## bare RuAl(110), Sn atom (bonded to 4 N, and to 2 Al and 2 Ru of the surface) of intact adsorbed Sn(NMe2)4, coverage 1.00 per nm²
r2SCAN ΔSCF on r2SCAN+rVV10 geometries results
remark: not checked against measurements; partly dissociated, with a bond stretched by over 18%; at best metastable, as a reacted form is lower
core-level Sn 3d5/2 binding-energy shift (relative to Sn bonded to 4 N in gaseous Sn(NMe2)4, after adding the adsorbate-free surface's work function): -1.11 eV
initial-state part of the Sn 3d5/2 shift (relative to Sn bonded to 4 N in gaseous Sn(NMe2)4, after adding the adsorbate-free surface's work function): 1.23 eV
final-state (screening) part of the Sn 3d5/2 shift (relative to Sn bonded to 4 N in gaseous Sn(NMe2)4, after adding the adsorbate-free surface's work function): -2.34 eV

## (benzene)(1,3-cyclohexadiene)ruthenium adsorbed on bare monoclinic WO3(001), coverage 0.92 per nm², intact
r2SCAN+rVV10 results
remark: the gap nearly closes, so it's sensitive to the cell and method
deformation energy of the substrate: 0.11 eV
E(adsorbate in adsorbed geometry) − E(relaxed free adsorbate): 0.39 eV
interaction term of the adsorption energy, with adsorbate and surface in their deformed geometries: -1.76 eV
change in nonlocal dispersion energy on adsorption: -0.61 eV

## reaction SiOBr⁺(g) → SiO⁺(g) + Br(g)
ωB97M-V//ωB97X-D3(BJ) results
remark: not checked against measurements
D(0 K): 3.49 eV

## 5-layer MoSe2 with AbA BcB AbA BcB AbA stacking, sites lettered from the bottom, anions in capitals
r2SCAN+rVV10 results
remark: not checked against measurements
absolute Γ-point VBM position (referenced to the vacuum above): -5.200 eV
wavefunction weight on layer 1 from the bottom at the valence band edge Ev: 6 %
wavefunction weight on layer 2 from the bottom at the valence band edge Ev: 27 %
wavefunction weight on layer 3 from the bottom at the valence band edge Ev: 35 %
wavefunction weight on layer 4 from the bottom at the valence band edge Ev: 27 %
wavefunction weight on layer 5 from the bottom at the valence band edge Ev: 6 %